1. Cd1 F6 Zn2 (P4_2/mnm): DFT (r2SCAN) volume 12.7 A^3/atom
2. Ca2P2Se6 (R-3): hybrid DFT (HSE06) net spin moment 0.00 Bohr magnetons per atom
3. Al7 B1 O28 Ti1 V7 (P1): hybrid DFT (HSE06) volume 11.2 A^3/atom
4. TcCu48Ge7 (Pmm2): DFT (r2SCAN) theoretical density 9.06 g/cm3, E_compound − E_competing phases 42 meV atom⁻¹, cohesion energy 3.90 eV per atom, density of states at the Fermi level 0.30 per eV per atom
5. Cs8 I8 O48 Sn7 Te1 (P3): DFT (r2SCAN) net spin moment 0.00 Bohr magnetons per atom
6. α-LiAlO2 (R-3m): DFT (r2SCAN) calculated direct gap E_g^dir 7.60 eV
7. C1 O1 Zr2 (C2/c), He at an interstitial site: DFT (r2SCAN) (remark: in a cell of 16 atoms) E_bind (single He interstitial) -2.72 eV, relaxation volume of one He interstitial 6.4 Å³
8. La6 S22 Sn6 V5 (P-1): r2SCAN+rVV10 volume 21.9 A^3/atom
9. Cr7IrTa8O32 (P-1), (001) surface, on: cation: r2SCAN+U E_ads(H2O) on a metal or metalloid ion -1.58 eV, E_ads(NH3) on a metal or metalloid ion -2.45 eV, cation-site adsorption energy of H2O relative to that of NH3 0.87 eV
10. Fe1 Ge3 (P-1): DFT (r2SCAN) compression modulus 79 GPa
11. Gd4 Mn3 O12 (P-1): DFT (r2SCAN) theoretical density 7.54 g/cm3, cohesion energy 6.08 eV per atom
12. Gd1 Ge39 Sb1 Se31 Te8 (P1): DFT (r2SCAN) E_compound − E_competing phases 84 meV atom⁻¹
13. In3Bi (I-42d): r2SCAN+rVV10 theoretical density 8.09 g/cm3, E_compound − E_competing phases 44 meV atom⁻¹, cohesion energy 2.58 eV per atom, density of states at the Fermi level 0.49 per eV per atom
14. B4 Mn3 Pt1 (Pmmm): DFT (r2SCAN) volume 9.5 A^3/atom
15. La1 O11 Sb3 Sr2 (Pn-3): DFT (r2SCAN) theoretical density 6.15 g/cm3, E_compound − E_competing phases 148 meV atom⁻¹, cohesion energy 5.00 eV per atom
16. ZrTaS4 (P2/m): rev-vdW-DF2 net spin moment 0.00 Bohr magnetons per atom
17. Ge3 Mo4 N3 (P6_3/mcm): DFT (r2SCAN) (remark: the magnetic order is undecided) largest atomic magnetic moment 0.19 Bohr magnetons, spontaneous magnetization 0.00 T, abs((N_↑ − N_↓)/(N_↑ + N_↓)) at E_F 0.00 %, FM stabilisation energy against the most favourable competing order -1.1 meV per magnetic atom
18. H1 N2 O2 P1 Ra2 (P2_12_12_1): G₀W₀@r2SCAN one-shot GW band gap 5.17 eV
19. Be8 Bi1 Pb1 Si8 Zr9 (P3m1): DFT (r2SCAN) E_compound − E_competing phases 29 meV atom⁻¹
20. BaZnAl4Si2 (P4/mmm): DFT (r2SCAN) compression modulus 56 GPa
21. Al1 B2 Ni2 (Cmmm): DFT (r2SCAN) G-modulus 100 GPa, E 258 GPa
22. ramsdellite MnO2, (100) surface plane: the study of adsorption in HSE06+D4 (starting from r2SCAN's structures) HSE06-D4 E_ad of H -2.45 eV
23. As4 Sr3 (Fdd2): DD-RSH-CAM with spin-orbit coupling calculated bandgap energy 1.18 eV
24. Cr2 O8 Zr1 (Pmn2_1): hybrid DFT (HSE06) calculated direct gap E_g^dir 3.70 eV